Simulation summary

| Formula | Space group | Case | Method | EA [eV] | observed |
|---|---|---|---|---|---|
| CdI2-type magnesium iodide | - | two-dimensional crystal, 4-layer slab | PBE+D3 | 2.76 | - |
| BN | P-6m2 | sheet, 3 layers | HSE06@PBE | 0.87 | BN (cubic, F-43m): electron affinity -0.3 eV |